gas-phase dissociative ionization e⁻ + InCl2(iPr-amd) → InCl2⁺ + iPr-amd + 2 e⁻, iPr-amd: N,N'-diisopropylacetamidinato by PBE0-D3(BJ)//ωB97X-D3(BJ) (remark: not checked against measurements) -> thermodynamic threshold (T = 0 K) 11.67 eV
pristine (001) facet of anatase TiO2, etch step (*Cl)2(*O)TiCl2 → the surface without it + TiCl4(g) (TiCl4 leaving; once the site has reacted with 4 HCl), 1.28 nm² cell by RPBE//r2SCAN+rVV10 (remark: not checked against measurements; other bonds change too; the surface is metastable, as it has a lower form) -> ΔE_rxn (to separated products) 0.33 eV, product desorption energy -0.34 eV
a shorted capacitor of wurtzite Al0.67Sc0.33N (0001) between Mo(110) electrodes, 8 cation planes thick, ordered alloy with zigzag chains of the rarer cation, bcc Mo strained to fit the film, abrupt single-domain model, with Al in place of the metal of the electrode's first plane at its top interface, polarized toward the top interface by RPBE on r2SCAN+rVV10 geometries (remark: not checked against measurements; an electrode reconstructed) -> ΔSBH_n (top interface, relative to unmodified) -0.06 eV
an extra Hf atom in amorphous W36Si14N50, relaxed from the largest voids, mean over sites by RPBE on r2SCAN geometries (remark: not checked against measurements; a learned potential made the glass; an estimate, as the glass settled further at some sites) -> insertion energy relative to bulk Hf -2.08 eV
Rh(111) surface under thermal ALD of Rh with RhH(PF3)4, CH3CH2I and H2 supplied in turn, doses: 10 Pa for 2 s then 100 Pa for 10 s then 100 Pa for 10 s, with 5 s purges by a mean-field microkinetic model on r2SCAN+rVV10//rev-vdW-DF2 (worse than guessing on published processes) (remark: this model missed its lab check; the slab's lower magnetic state isn't used; unlimited, CVD-like growth from an endless supply of gas, with solid Rh2P favoured; not yet steady) -> net Rh loading per cycle at T = 100 °C 0.94 atoms/nm²
fluorinated monoclinic HfO2(001) surface with 7.6 bridging F atoms per nm², C atom (bonded to 3 H and C; C-C 1.54 Å) of intact adsorbed ZnEt2, coverage 0.95 per nm² by HSE06 ΔSCF on r2SCAN+rVV10 geometries (remark: its lab check passed, but had no case like this; one of several forms of this termination; the surface is metastable, as it has a lower form) -> C 1s binding energy (referenced to the vacuum level of the adsorbate-free surface, calibrated to one measured line) 289.94 eV
gaseous Ga(C5Me5)Me, name: methyl(pentamethylcyclopentadienyl)gallium by G0W0@ωB97X-D3(BJ)//ωB97X-D3(BJ) (remark: not checked against measurements) -> ionisation energy of occupied level 13, counted from the highest, degenerate levels grouped 14.1 eV, ionisation energy of occupied level 14, counted from the highest, degenerate levels grouped 14.5 eV, ionisation energy of occupied level 15, counted from the highest, degenerate levels grouped 14.6 eV, ionisation energy of occupied level 16, counted from the highest, degenerate levels grouped 15.2 eV, ionisation energy of occupied level 17, counted from the highest, degenerate levels grouped 15.4 eV, ionisation energy of occupied level 18, counted from the highest, degenerate levels grouped 16.7 eV
4H-carborundum, Al at the C position (AlC), on the hexagonal site of C, net spin 2 μB at charge +1 and 1 μB at charge 0 by DD-r2SCAN (remark: the same atoms are lower as another defect; the spin is unsure) -> mass-weighted displacement ΔQ between charge states +1 and 0 0.84 amu^½ Å, max. atomic displacement, +1/0 0.07 Å
zinc-blende cadmium(II) telluride (space group F-43m, #216), Mo at the Cd position (MoCd), net spin 2 μB at charge +2 and 3 μB at charge +1 by DD-r2SCAN (remark: such values missed their lab check) -> PL FWHM (0 K, electron capture, initial charge +2) 0.12 eV
first transition state for aqueous cleavage of the Zr-O bond in Zr(OH)2F-OZr(OH)3, a cluster model of ZrO2, by H2O2 with its O-O bond intact, 3 further explicit waters, etchant at 1 mol/L, a path on which the metal first binds the new group; at this point: Zr-O forms by B3LYP-D4/C-PCM -> r(Zr–O_leaving) 1.972 Å, absolute value of the imaginary frequency 110 1/cm, zirconium–oxygen separation along the forming bond 3.135 Å, ∠(forming bond, bond to LG) 76 degrees
reaction H2* → 2 H* on Si-terminated IrSi(011) (axes b < a < c) precovered with 8.9 Cl per nm², 1.57 nm² cell by harmonic transition-state theory on RPBE//rev-vdW-DF2 -> common logarithm of the rate constant of the back reaction in s⁻¹ per site, at 300 °C and unit coverages 5.0, log10 of the reactive uptake coefficient at 300 °C, excluding site blocking by the layer -4.5
amorphous In-Ga-Zn oxide (In:Ga:Zn = 1:4:1), nearest metal to an H on metal at an O vacancy holding two H (charge 0) by r2SCAN (remark: such values missed their lab check; a learned potential made the glass; some sites include a lasting rearrangement of the glass) -> mean abs(C_Q) of ⁷¹Ga for 11 sites with Ga as that atom 22.9 MHz, lowest gallium-71 quadrupolar coupling magnitude C_Q across 11 sites where the atom is gallium 16.8 MHz, ⁷¹Ga nuclear quadrupole coupling constant C_Q (largest absolute value, 11 sites with Ga in that position) 28.6 MHz, 1σ spread in the absolute ⁷¹Ga quadrupole coupling constant C_Q across 11 sites where the atom is Ga 4.3 MHz
bulk InP (F-43m) in which Sc substitutes for 6.25% of the In (N_Sc = 1.2×10²¹ cm⁻³), periodic array of neutral dopants, at the undoped r2SCAN+rVV10 lattice, no spin-orbit coupling by LAK on r2SCAN geometries (remark: not checked against measurements) -> shift of the valence band maximum on doping, referenced to the host atomic cores -0.131 eV, Bloch character retained by the valence band edge 91 %, proportion of the VBM wavefunction residing on Sc 4.7 %, doping-induced conduction band edge shift (aligned at the host cores) 0.136 eV, spectral weight retained by the conduction band edge 94 %, Sc character of the CBM 0.6 %
Ga-Zn-O in the amorphous phase (Ga:Zn at. ratio 2:1), O atom (bonded to 3 Ga; 2.62 Å from the defect) at an O vacancy holding one H (charge -1; as H on metal; the missing O was bonded to 2 Ga and 1 Zn; nearest metals Zn at 1.8 Å, Ga at 1.8 Å, Ga at 2.4 Å, Ga at 3.0 Å and Ga at 3.2 Å) by r2SCAN (remark: not checked against measurements; a learned potential made the glass; it may ionize in a larger cell; metals trap two of the electrons; without the cell's charged background, about 0.2 eV higher per unit of positive charge; with the core hole its sign may differ) -> initial-state oxygen 1s core-electron binding energy minus its mean value in the film without defects 0.32 eV, O 1s binding energy shift in the initial-state approximation, relative to the same atom without the defect -0.03 eV
surface reaction Ni(CH2CHCH2)2(a) → Ni(CH2CHCH2)(a) + CH2CHCH2(a) on Si-terminated NiSi2(111) with I preadsorbed at 5.2 atoms nm⁻², 1.15 nm² cell by harmonic transition-state theory on RPBE//rev-vdW-DF2 (remark: may be too fast, as any rise to the separated fragments isn't counted; the reactant is unbound in this method, so this means little) -> decadic logarithm of the forward rate coefficient in s⁻¹ at 200 °C 12.8, decadic logarithm of the forward rate coefficient in s⁻¹ at 300 °C 12.9, decadic logarithm of the forward rate coefficient in s⁻¹ at 400 °C 13.0
phosphorus-doped 2H-WSe2 (P63/mmc) at a doping level of 3.2×10²⁰ atoms/cm³ (1% Se-site substitution), bulk layered crystal, periodic array of neutral dopants, at the undoped r2SCAN+rVV10 lattice, no spin-orbit coupling by TASK on r2SCAN+rVV10 geometries (remark: not checked against measurements; the mass is rough, as the band is strongly mixed) -> folding-corrected band slope dE/dk at the Fermi surface relative to the undoped band's 0.90
In-site-doped InSb (F-43m) with 2.3×10²⁰ Cd atoms per cm³ (1.56% of that sublattice), periodic array of neutral dopants, at the undoped r2SCAN+rVV10 lattice, no spin-orbit coupling by TASK on r2SCAN geometries (remark: the same calculation in HSE06 missed its lab check) -> theoretical ΔEg on doping (host-like band edges) -0.004 eV
hydroxylated (0001) surface of α-Al2O3 at a bridging OH coverage of 15.3 nm⁻², band of the symmetric C-H stretch of CH3 bonded to Si (3 modes per cell) at the reacting site before the step O-SiMe3* + Al2Me6 → O-Al2Me5* + SiMe4 (earlier: SiMe3(NMe2) binds at O-H and loses NMe2 as HNMe2), 1.4 nm² cell by r2SCAN+rVV10 (remark: not checked against measurements) -> absolute IR intensity A per cell (E-field perpendicular to the surface) 2.7 km/mol
an O vacancy with 2 N in place of 2 O beside it near the interface of Al2O3 on GaN(0001), 0.8 Å into the amorphous Al2O3 from interface 1, the Ga face, (0001), of GaN against Al2O3 by r2SCAN (remark: one site in one model; a lower structure may be missing; the defect moves or rebonds away from this site; includes a wider rearrangement of the stack; not checked against measurements) -> energy of the passivation reaction with N2 and O2 molecules as atom reservoirs, Fermi level at the mid-gap of GaN, exothermic < 0 6.32 eV
tetragonal strontium titanium oxide (space group I4/mcm, #140), Re at the Ti position (ReTi), charge +1, spin 1, about C1 symmetry, nucleus: O with 1 Ti at 1.97 Å, 1 Re at 1.98 Å and 2 Sr at 2.72 to 2.73 Å, 1.98 Å from the atom with the most spin by PBEsol on HSE06 geometries (remark: some of the distortion may be the host's own) -> ¹⁷O Fermi contact term 0.99 MHz, anisotropic ¹⁷O hyperfine coupling constant b (A∥ = a + 2b) 3.26 MHz, oxygen-17 quadrupole coupling constant (QCC) -2.76 MHz, Voronoi atomic spin population ρ 0.102 electrons
the aqueous conversion of [Ta(C6H5O3)(OH)4] (distorted octahedral, singlet, ligand bound by 1 carbonyl O and 1 phenolic O) to [Ta(C6H5O3)(OH)4(H2O)] (octahedral, singlet, ligand bound by 1 phenolic O), balanced by liquid water; ligand, in any protonation state: maltolate by PBE0-D3(BJ)/SMD//B3LYP-D4 with no outer waters (remark: not checked against measurements) -> ΔG⦵ at 25 °C 25.5 kJ/mol
SiBCN glass (H atomic fraction 8%, model stoichiometry Si28B24N54C8H10), reaction B-N + HBr → B-Br + H-N of one molecule with one B-N bond, at one 1.47 Å bond picked for a low product, with the attacked B bonded to 3 N, and the leaving N to 3 B at angles of 96° and 118° to the bond by r2SCAN on r2SCAN+rVV10 geometries (remark: barely checked against measurements; the glass is a bond-switching model; this glass's gap and easiest reactions may be those of defects; probably about 0.2 eV too low, to judge by coupled cluster on molecules; the attacked bond doesn't fully break) -> energy of the transition state with respect to the separated reactants (free molecule and glass) 1.68 eV, ΔE‡ relative to the molecule's lowest minimum beside the bond 1.67 eV
SiF2N(CH3)2(a) → N(CH3)2(a) + SiF2(a) at the Si-terminated Mo5Si3(110) surface by rev-vdW-DF2 (remark: not checked against measurements) -> ΔE_rxn (species adsorbed separately) -0.24 eV
monolayer AlGaSeTe2 in the α-In2Se3 structure (bottom to top: Te-Al-Se-Ga-Te), relaxed from a polar start, fourfold metal below and sixfold above by r2SCAN (remark: not checked against measurements; the polar form is unstable; another form is lower than the polar one) -> lattice constant 4.054 Å, height difference h between the uppermost and lowermost atomic planes 6.52 Å, middle anion height relative to the mean metal height, up positive 0.364 Å, perpendicular 2D polarization P⊥ (positive from bottom to top) -8.01 pC/m, step in the planar-averaged electrostatic potential, upper vacuum minus lower -0.904 V
uncovered (110) face of molybdenum, surface Mo atom (bonded to H and 10 Mo, and to C of the adsorbate; level with the adsorbate-free surface's top heavy atom; one of 2 alike) beside reacted NiCp2 (split into C10H9Ni (on Mo) and H (on Mo)), coverage 0.89 per nm² by PBEsol ΔSCF on r2SCAN+rVV10 geometries (remark: its lab check passed, but had no case like this; other products may be lower) -> Mo 3d5/2 binding energy (referenced to the Fermi level, calibrated to one measured line) 227.70 eV, Mo 3d5/2 chemical shift referenced to the substrate's own Mo 3d5/2 line -0.20 eV
zircon (ZrSiO4), N–vacancy defect pair (NO–VO), charge -1, atom: N with 1 Si at 1.67 Å and 2 Zr at 2.04 to 2.12 Å, part of the defect by PBEsol ΔSCF on r2SCAN geometries (remark: such values missed their lab check) -> N 1s binding energy minus that of nitrogen substituting for oxygen in charge state -1 0.20 eV
polar orthorhombic (Pca21) HfO2 with N on 1.56% of the anion sites and H on 1.56% of the anion sites, stress-free, Hf32O62NH cell by r2SCAN+rVV10 -> average Born effective charge of Hf 5.19 e, average Born effective charge of O -2.61 e, average Born effective charge of N -3.23 e, average Born effective charge of H -0.96 e
F on O's site in amorphous Ga2O3, at an O site originally bonded to Ga at 1.79 Å, Ga at 1.86 Å, Ga at 1.98 Å by r2SCAN (remark: a learned potential made the glass; not checked against measurements; one site in one model) -> Fermi level, counted upwards from the conduction band minimum, at which the ion takes two electrons and parts into a neutral O vacancy and a distant ion (charge +1) -0.18 eV
m-zirconium oxide, N–Si defect pair (NO–SiZr), charge 0, spin 1/2, on the O site with 4 Zr at a mean 2.21 Å, about C1 symmetry, nucleus: Zr with 6 O at 2.03 to 2.26 Å and 1 N at 2.46 Å, 2.46 Å from the atom with the most spin by r2SCAN on HSE06 geometries (remark: this charge is never the stable one; the isotropic part lacks core polarization; in a test radical the isotropic part was over 25% off the all-electron value) -> ⁹¹Zr dipolar hyperfine term T (A∥ = a_iso + 2T) -3.05 MHz
short-circuited TaN(111)/Al0.67Sc0.33N(0001)/TaN(111) capacitor with a wurtzite film and Ta-terminated electrodes, 8 cation planes thick, ordered alloy with zigzag chains of the rarer cation, rock-salt TaN strained to fit the film, abrupt single-domain model, polarized from bottom to top, with one N vacancy in the outermost layer at the top interface, one per 55 Å², neutral cell by LDA on r2SCAN+rVV10 geometries (remark: not checked against measurements; the electrode is strained by up to 5.4%; an electrode reconstructed) -> uncorrected E_vac relative to N2 at 0 K 3.61 eV
α-quartz germanium oxide, Ag at the Ge position (AgGe) by r2SCAN -> closest silver–oxygen distance, charge state +3 1.93 Å, off-center displacement of Ag (charge state +3) 1.90 Å, closest silver–oxygen distance, charge state +2 2.00 Å, off-center displacement of Ag (charge state +2) 1.82 Å, closest silver–oxygen distance, charge state 0 1.93 Å, off-center displacement of Ag (charge state 0) 0.55 Å
reaction MoH2Cp2* → MoH2(cyclo[CCHCHCHCH])(Cp)* + H* on Mo/Si-terminated tetragonal MoSi2(110) by optB88-vdW//rev-vdW-DF2 (remark: the same calculation in rev-vdW-DF2 missed its lab check) -> activation energy from the adsorbed reactant 0.53 eV, transition-state level on the energy profile, with the gas-phase reactant as zero -2.30 eV